First-principles data

r²SCAN run on W at the Σ5 (310)[001] symmetric tilt grain boundary in bcc Mo, one solute atom per 0.78 nm² (remark: this method missed its lab check) finished: segregation energy from a substitutional site in bulk Mo (negative if bound) (most stable site) = 0.02 eV
r2SCAN-D4//ωB97X-D3(BJ) run on the gas-phase dissociative ionization e⁻ + GaH(OEt) → GaH⁺ + OEt + 2 e⁻ (remark: not checked against measurements; a structure keeps a stray imaginary mode) finished: thermochemical threshold energy at 0 K = 10.73 eV
r2SCAN ΔSCF run on amorphous InGaZnO4 of low density (5.24 g/cm³), Ga atom (neighbours O at 1.83, 1.84 and 1.95 Å; H at 1.59 Å; nearest metal Ga at 3.04 Å; 1.59 Å from the defect) at an O vacancy holding two H (charge +2; as one H on metal and a hydroxyl; the missing O was bonded to 2 Ga and 1 Zn; nearest metals Ga at 1.8 Å, Zn at 2.0 Å, Ga at 2.7 Å, Zn at 3.1 Å and Zn at 3.6 Å) (remark: not checked against measurements; a learned potential made the glass; without the cell's charged background, about 0.2 eV higher per unit of positive charge) finished: core-level Ga 2p binding-energy shift (relative to its element's mean in the defect-free film) = 0.34 eV
r2SCAN+rVV10//rev-vdW-DF2 run on an adlayer of CH3C on Si-terminated IrSi(011) (axes b < a < c), 1.57 nm² cell (remark: not checked against measurements; the surface itself rearranges; lies above a mixture of thinner and denser layers in rev-vdW-DF2) finished: mean formation energy per adsorbate (8.3 per nm², against CH4(g) and H2(g)) = 2.65 eV
r2SCAN+rVV10 run on a-SiO2 (4.1 OH/nm²), reaction O-H* + Hf(NO3)4 → O-Hf(NO3)3* + HNO3, 1.45 nm² cell (remark: this method missed its lab check on barriers; one patch of a glass that a learned potential made; the slab has a lower form) finished: activation barrier (from the adsorbed state) = 1.09 eV, transition-state energy (relative to the separated reactants) = -0.49 eV
r²SCAN run on diamond cubic Si in Fd-3m, W migration by the interstitial mechanism, path: the lowest for long-range travel, charge 0 (remark: a change of spin could lower the barrier; this method missed its lab check) finished: migration barrier at a hydrostatic volume change of -1.5% = 2.435 eV, migration barrier at a hydrostatic volume change of +1.5% = 2.141 eV, migration barrier at -2% biaxial strain in the (001) plane in the most favourable orientation = 2.444 eV, migration barrier at +2% biaxial strain in the (001) plane in the most favourable orientation = 1.979 eV, migration barrier at -1% strain under uniaxial stress along [110] in the most favourable orientation = 2.302 eV, migration barrier at +1% strain under uniaxial stress along [110] in the most favourable orientation = 2.200 eV
transition-state theory on rev-vdW-DF2//r2SCAN+rVV10 run on bare (100) face of TiN, reaction [C4H12NSi]* + Mo(NMe2)4 → NMe2* + [C4H12NSi]Mo(NMe2)3* (Mo(NMe2)4 = tetrakis(dimethylamido)molybdenum) at a full inhibitor layer of bis(dimethylamino)dimethylsilane (bound by SiMe2(NMe2)2 → SiC4H12N* + C2H6N*; 1.1 per nm²), less one molecule per cell,, 1.78 nm² cell, gas at 10 Pa (remark: not checked against measurements; from a constrained structure, not a true saddle; with estimated vibrations) finished: log10 of the rate constant of the reaction from the adsorbed state in s⁻¹ (250 °C) = -42.7
PBEsol ΔSCF on r2SCAN+rVV10 geometries run on hydroxylated monoclinic HfO2 (-111) facet with 2.3 terminal OH and 2.3 μ-OH groups per nm², surface Hf atom (bonded to 6 O, and to Cl of the adsorbate; 1.6 Å below the adsorbate-free surface's top heavy atom; one of 2 alike) beside intact adsorbed HfCl4, coverage 0.76 per nm² (remark: its lab check passed, but had no case like this; partly dissociated, with a bond stretched by over 18%; at best metastable, as a reacted form is lower; a bond of the surface opens; less sure for a transition metal in a compound) finished: core-level Hf 4f7/2 binding-energy shift (relative to the substrate's own line) = 0.16 eV
harmonic transition-state theory on r2SCAN+rVV10//rev-vdW-DF2 run on reaction CuCl* + Zn* → ZnCl* + Cu* on Cu(111) (remark: the same calculation in rev-vdW-DF2 missed its lab check on barriers; the saddle is only one stage's, and another may be higher; a lower minimum lies just before the saddle; DFT didn't follow the whole path) finished: log10 of the forward rate constant in s⁻¹ (200 °C, per site at unit coverages) = 13.0, log10 of the forward rate constant in s⁻¹ (300 °C, per site at unit coverages) = 13.0, log10 of the forward rate constant in s⁻¹ (400 °C, per site at unit coverages) = 12.9
transition-state theory on r2SCAN+rVV10 run on Si28B6P4O75 glass (a borophosphosilicate with Si, B and P in the atomic proportions 14:3:2), reaction B-O + HF → B-F + H-O of one molecule with one B-O bond, at one 1.37 Å bond picked for a low transition state, with the attacked B bonded to 3 O, and the leaving O to 1 B and 1 Si at an angle of 127° to the bond (remark: not checked against measurements; the glass is a bond-switching model; no tunnelling or back reaction) finished: log10 of the prefactor in s⁻¹ (including the zero-point term, 25 °C) = 13.3, log10 of the rate constant in s⁻¹ (once the molecule is beside the bond, 400 °C) = 5.1, log10 of the rate per bond in s⁻¹ (in equilibrium with the gas at 1 bar, 400 °C) = 1.8, log10 of the prefactor in s⁻¹ (including the zero-point term, 400 °C) = 12.4, log10 of the rate constant in s⁻¹ (once the molecule is beside the bond, 900 °C) = 7.9, log10 of the rate per bond in s⁻¹ (in equilibrium with the gas at 1 bar, 900 °C) = 3.5
HSE06 ΔSCF on HSE06+D3(BJ) geometries run on h-BN on monolayer MoS2, mean line of the regular N atoms inside the h-BN in a stack (remark: one small model of the interface) finished: core-level N 1s binding energy (from the valence band maximum of monolayer MoS2, calibrated to one measured line) = 396.22 eV
harmonic transition-state theory on r2SCAN+rVV10//rev-vdW-DF2 run on reaction cyclo[C(CH3)(SiH2)CHCHCHCH]* → (MeCp)* + SiH2* on Sc/Si-terminated ScSi(010) (axes c < a < b) (remark: the same calculation in rev-vdW-DF2 missed its lab check on barriers; the program warned about an electronic state) finished: log10 of the forward rate constant in s⁻¹ (200 °C) = 8.9, log10 of the forward rate constant in s⁻¹ (300 °C) = 9.6, log10 of the forward rate constant in s⁻¹ (400 °C) = 10.2, log10 of the backward rate constant in s⁻¹ (300 °C, per site at unit coverages) = -2.3